Calculated properties

[HSE06] ordered Hf0.5Zr0.5O2 in Pc, fluorine–aluminum defect pair (FO–AlHf), an ordered alloy: charge-state transition level (+/0) referenced to the VBM = 0.67 eV, charge-state transition level (+/0) under the CBM = 4.92 eV, charge-state transition level (0/-) referenced to the VBM = 5.40 eV, charge-state transition level (0/-) under the CBM = 0.18 eV, charge-state transition level (-/2-) referenced to the VBM = 5.43 eV, charge-state transition level (-/2-) under the CBM = 0.15 eV
[r2SCAN with HSE06 band edges] LiCa7Ge3H3 in Pnma, native hydrogen interstitial (H_i): E_ZPL (electron capture, initial charge 0) = 1.05 eV, lattice relaxation energy for electron capture by the 0 charge state = 0.98 eV
[r2SCAN+rVV10] Zr(NH3)F4 in P-1: layer thickness between outermost atomic planes = 7.07 Å, stacking period per layer in the parent crystal = 7.61 Å, minimum interatomic separation between neighbouring layers = 1.91 Å
[r²SCAN] YSc6Zr in P-6m2, (0001) surface, ending in YSc3 over Sc3Zr: work function φ = 3.69 eV
[HSE06] hexagonal GaN, vacancy–arsenic defect pair (VGa–AsN) (remark: As_N–v_Ga can rearrange into a lower defect; shallow levels aren't counted): minimum stable charge = -3 e
[r2SCAN with HSE06 band edges] K2NiF4-type Ca2SiO4, iron on the calcium site (FeCa), in the growth that favours it most: E_form at the VBM (q = +2) = -1.17 eV, E_form at the VBM (q = +1) = -0.57 eV, E_form at the VBM (q = 0) = 1.83 eV, E_form at the VBM (q = -1) = 6.23 eV, E_form at the VBM (q = -2) = 11.96 eV, E_form at the VBM (q = -3) = 18.67 eV
[r²SCAN] y-Y2Si2O7, (103)-oriented surface, terminated by SiO2 over Y2O3, from the bulk band edges: E_vac − E_CBM = 0.69 eV
[HSE06] Mg2TeSe in Cm, (010) surface, ending in Mg2TeSe over Mg2TeSe, from the bulk band edges: E_vac − E_CBM = 3.26 eV
[r2SCAN+U] hexagonal elpasolite Cs2NaCrF6, (01-12)-oriented surface, terminated by Cs over F, from the bulk band edges: ionization potential = 4.93 eV
[PBE0] monoclinic ZrO2, oxygen vacancy defect (VO): charge-state transition level (2+/+) referenced to the VBM = 4.04 eV, charge-state transition level (+/0) referenced to the VBM = 4.41 eV, charge-state transition level (0/-) referenced to the VBM = 5.37 eV
[r2SCAN with HSE06 band edges] Ba5Si2N6 in P2_12_12_1, aluminum on the silicon site (AlSi), site 4a at 0.19 0.38 0.15, in equilibrium with the phases into which the crystal would decompose: E_form at the VBM (q = +2) = 0.54 eV, E_form at the VBM (q = 0) = 0.99 eV, E_form at the VBM (q = -1) = 1.69 eV
[r2SCAN+rVV10 with HSE06 band edges] sphalerite-type CdSe, cadmium vacancy defect (VCd): E_ZPL (electron capture, initial charge -1) = 0.55 eV, lattice relaxation energy for electron capture by the -1 charge state = 0.51 eV, ⟨ħω⟩ (e⁻ capture, initial q = -1) = 12 meV, lower-bound Huang-Rhys factor for capture of an electron by the defect with charge -1 = 42.0, classical electron capture barrier for charge state -1 = 0.00 eV
[r²SCAN] beta-BaB4O7, neutral oxygen vacancy defect (VO), site 8d at 0.11 0.61 0.87, O-rich: E_f (unrelaxed) = 6.97 eV, net moment change = 0.0 Bohr magnetons
[r2SCAN+rVV10] Bi2SeSI2 in Pm: vacuum level difference between the two sides of the monolayer = 0.14 eV, layer thickness between outermost atomic planes = 4.03 Å, stacking period per layer in the parent crystal = 6.78 Å, minimum interatomic separation between neighbouring layers = 3.85 Å
[r2SCAN with HSE06 band edges] KNbS2 in P6_3/mmc, bromine on the sulfur site (BrS): zero-phonon line energy E_ZPL for capture of a hole by the defect with charge 0 = 0.85 eV, Franck-Condon shift dFC for capture of a hole by a center of charge 0 = 0.22 eV, average vibrational quantum for hole capture by a center of charge 0 = 24 meV, lower bound on the HR factor for hole capture at charge 0 = 9.0, classical barrier height Eb for nonradiative h⁺ capture at q = 0 = 0.45 eV, emission peak energy for radiative hole capture in charge state 0 = 0.63 eV
[r2SCAN with HSE06 band edges] MgPd2PtO6 in Cmmm, native palladium interstitial (Pd_i), in equilibrium with the phases into which the crystal would decompose (remark: further charges may be stable): formation energy ΔEf with the Fermi level at the center of the bandgap = 4.72 eV
[r2SCAN+rVV10] Pd2N2F3 in C2/m: magnetization M = 0.00 μB per atom
[DD-RSH-CAM] MgAl2S4 in Pnma, lithium on the magnesium site (LiMg) (remark: further charges may be stable): charge-state transition level (+/-) referenced to the VBM = 1.00 eV, charge-state transition level (+/-) under the CBM = 3.73 eV
[r2SCAN with HSE06 band edges] quartz (SiO2) in P3_221, zinc interstitial (Zn_i), in the growth that favours it most (remark: further charges may be stable): formation energy ΔEf with the Fermi level at the center of the bandgap = 2.76 eV
[r2SCAN with HSE06 band edges] 4H-SiC in P63mc, Co on Si's site, site 2b at 1/3 2/3 0.25, in the growth that favours it most: formation energy ΔEf with the Fermi level at the center of the bandgap = 3.84 eV
[r²SCAN] La2O2(CN2) in P-3m1, (01-11)-oriented surface, terminated by O over N: change in distance of the outermost O atoms from the slab midplane on relaxation = -0.14 Å
[r2SCAN with HSE06 band edges] Rb2Cu2TiS4 in P4_2/mcm, antisite titanium on the copper sublattice (TiCu), in the growth that favours it most: E_form at the VBM (q = +3) = 0.02 eV, E_form at the VBM (q = +2) = -0.31 eV, E_form at the VBM (q = +1) = -0.13 eV, E_form at the VBM (q = 0) = 1.48 eV, E_form at the VBM (q = -1) = 4.10 eV
[HSE06] ZnF2 in Pbcn, (010)-oriented surface, terminated by 2 F over Zn, from the bulk band edges: E_vac − E_CBM = 3.43 eV
[r2SCAN with HSE06 band edges] Ba2ScO3F in I4mm, fluorine vacancy defect (VF), in the growth that favours it most: E_form at the VBM (q = +1) = -3.08 eV, E_form at the VBM (q = 0) = 0.06 eV, E_form at the VBM (q = -1) = 4.52 eV
[r2SCAN with HSE06 band edges] tetragonal Sr2MgMoO6, antisite molybdenum on the magnesium sublattice (MoMg), in the growth that favours it most (remark: further charges may be stable): formation energy ΔEf with the Fermi level at the center of the bandgap = -5.58 eV
[r²SCAN] TbIrIn in P-62m, (10-10)-oriented surface, terminated by Tb over Ir: surface energy per unit area = 1.37 J m⁻²
[r2SCAN with HSE06 band edges] Pr2(HPO3)3·H2O in P21/c, interstitial Pr: zero-phonon line energy E_ZPL for capture of a hole by the defect with charge +2 = 4.10 eV, Franck-Condon shift dFC for capture of a hole by a center of charge +2 = 1.07 eV, average vibrational quantum for hole capture by a center of charge +2 = 69 meV, classical barrier height Eb for nonradiative h⁺ capture at q = +2 = 2.17 eV, emission peak energy for radiative hole capture in charge state +2 = 3.04 eV, FWHM at room temperature of the luminescence from hole capture by a centre of charge +2 = 0.69 eV
[r2SCAN with HSE06 band edges] berlinite (AlPO4) in P3121, interstitial H: charge-state transition level (+/-) referenced to the VBM = 4.88 eV, charge-state transition level (+/-) under the CBM = 2.83 eV
[r²SCAN] Sn3(PO4)F3 in R3, neutral fluorine vacancy defect (VF), F-rich: E_f (unrelaxed) = 5.14 eV, net moment change = 1 Bohr magnetons
[HSE06] rocksalt SrO in Fm-3m, (110)-oriented surface, terminated by SrO over SrO, from the bulk band edges: ionization potential = 4.56 eV
[r2SCAN+rVV10 with HSE06 band edges] InS in R3m, phosphorus on the sulfur site (PS), site 3a at 0 0 0.29: no. of unpaired electrons for defect charge 0 = 1, no. of unpaired electrons for defect charge -1 = 0.00
[r2SCAN+rVV10 with HSE06 band edges] ordered W0.875Mo0.125Se2 in P-6m2, selenium vacancy defect (VSe), site 6n at 0.5 0.5 0.37, in the growth that favours it most: formation energy ΔEf with the Fermi level at the center of the bandgap = 2.12 eV